Computed values

crystal; space group; system; theory; remark; result
non-crystalline In-Ga oxide of metal composition In:Ga = 3:1; -; O atom (bonded to 4 In at 2.10 to 2.36 Å), defect-free quenched configuration #7; HSE06 on r²SCAN geometries; "such values missed their lab check; a learned potential made the glass"; ¹⁷O C_Q -2.91 MHz
antipolar Pbca phase of Hf0.5Zr0.5O2 with 3.12% cation-site La and 1.56% anion-site H substitution; -; zero pressure, one Zr16Hf15LaO63H SQS; LDA; not checked against measurements; "minimum pseudocubic lattice parameter 4.986 Å; middle pseudocubic lattice parameter 5.035 Å; length of the longest pseudocubic cell edge 5.202 Å"
(101) face of α-cristobalite (SiO2) bearing 4.9 single silanols (≡Si–OH) per square nanometre; -; "reaction Al-O-H* + SiCl4 → Al-O-SiCl3* + HCl (next cycle's ligand exchange; following O-H* + AlMe3 → O-AlMe2* + CH4 and then O-AlMe2* + H2O → O-AlMe(OH)* + CH4 and then O-AlMe(OH)* + H2O → O-Al(OH)2* + CH4; the grafted Al is bonded to one O and one OH of the surface), cell area 1.63 nm²"; r²SCAN+rVV10; "this method missed its lab check on barriers; a barrierless path may exist; the starting surface has a lower form"; "E_act (adsorbed reactants → TS) 0.31 eV; energy of the transition state with respect to the infinitely separated reactants -0.19 eV; reverse activation energy relative to the adsorbed products 0.90 eV; effective barrier with desorption included (largest climb from any state to a later one along the reaction path) 0.31 eV"
non-crystalline In-Zn oxide of metal composition In:Zn = 1:2; -; "O atom (bonded to 3 Zn; 3.15 Å from the defect) at interstitial H (charge -1; as H on metal; nearest metals Zn at 1.8 Å, In at 2.0 Å, In at 2.1 Å, Zn at 2.9 Å and Zn at 2.9 Å)"; r2SCAN; "not checked against measurements; a learned potential made the glass; usually not the lowest form at this charge; includes a lasting rearrangement of the glass; without the cell's charged background, about 0.2 eV higher per unit of positive charge; with the core hole its sign may differ"; "initial-state chemical shift of the O 1s binding energy from its mean in the defect-free film -0.29 eV; O 1s binding energy shift in the initial-state approximation, relative to the same atom without the defect 0.10 eV"
AlCl3* + CuCl* → AlCl4* + Cu* step on the (101) facet of θ-phase CuAl2 with Al/Cu termination; -; -; optB88-vdW//rev-vdW-DF2; the same calculation in rev-vdW-DF2 missed its lab check; ΔE‡ from the separately adsorbed reactants 0.49 eV
AlN(10-10) with each surface Al terminated by one F and each surface N by one H; -; etch step *NH + HI(g) → I (on 1 Al) + *NH-H (HI splitting its H-I bond), cell area 0.93 nm²; r²SCAN+rVV10; -; d(N–H) of the new bond in the product 1.03 Å
zinc blende ZnS; F-43m; antisite S on the Zn sublattice (SZn), charge +1, Cs but nearly C2v symmetry, local vibrational mode: the 3rd highest of 3, mostly of atoms other than the defect's S, in a phonon gap; r2SCAN; -; "fractional contribution of a nearby sulfur atom to the kinetic energy of the mode (greater of 2 such contributions) 0.20; fraction of the mode's kinetic energy on a nearby S atom (smaller contribution of 2 such atoms) 0.19; fraction of the mode's kinetic energy on an S atom 2.13 Å from the defect S (larger fraction of 2 such atoms) 0.15; fraction of the mode's kinetic energy on an S atom 2.13 Å from the defect S (smaller fraction of 2 such atoms) 0.14; kinetic energy distribution (KED) fraction for the S atom in the defect 0.08"
gas-phase ion-pair formation e⁻ + AlCl3(thf) → AlCl2(thf)⁺ + Cl⁻ + e⁻; -; thf: tetrahydrofuran; CCSD(T)//ωB97X-D3(BJ); not checked against measurements; thermochemical threshold at 0 K 7.48 eV
gallium arsenide; -; H interstitial paired with antisite As on the Ga sublattice (H_i–As_Ga), charge 0, spin 1/2, about C3v symmetry, nucleus: Ga with 4 As at 2.44 to 2.46 Å and 1 H at 2.62 Å, 2.46 Å from the atom with the most spin, mean of 3 alike; HSE06; "this charge is never the stable one; the isotropic part lacks core polarization"; "A_iso(⁶⁹Ga) -25.6 MHz; axial hyperfine coupling constant b of ⁶⁹Ga (with A∥ = a + 2b) -0.47 MHz"
RuCp2 adsorbed on bare Ge(111), with adatoms and rest atoms (2×2); -; coverage 0.60 per nm², intact; HSE06-D3//r²SCAN+rVV10; the same calculation in r2SCAN+rVV10 missed its lab check; adsorbate binding energy Eb (more negative = stronger binding) -0.80 eV
O vacancy decorated with 2 F near the interface of amorphous SiO2 on amorphous InGaZnO4 (model no. 2); -; within non-crystalline SiO2, 5.7 Å from interface no. 2; HSE06; "one site in one model; a lower state of another sort isn't counted; not checked against measurements"; "Eb relative to 2 free F atoms (positive if bound), EF at the VBM of a-InGaZnO4 6.53 eV; passivation energy gain relative to 2 free F atoms (positive = bound), for a midgap Fermi level in a-InGaZnO4 9.15 eV"
gaseous MgC17H33NO3 in the saturated vapor over solid Mg2(thd)2(dmamp)2; -; crystal of discrete molecules packed in P-1, 1 f.u. in the primitive cell; r²SCAN-D4//rev-vdW-DF2; "the same calculation in rev-vdW-DF2 missed its lab check on differences between like compounds; melting and decomposition are ignored; this method overstates metal-organics' vapor pressures, on average over tenfold; a very soft mode may overstate the entropy and pressure"; vapour-phase mole fraction at the temperature where the vapour pressure reaches 1 Torr 9.2e-10